First-principles data

W_Mo defect 1.4 Å below the Mo(100) surface
functional: RPBE on rescaled rev-vdW-DF2 geometries
remark: the same calculation in rev-vdW-DF2 missed its lab check on pure metals
substitution energy (W taken from solid W, Mo returned to solid Mo): 0.03 eV
segregation energy (from the like site 4.6 Å deep, negative if this site is favored): 0.01 eV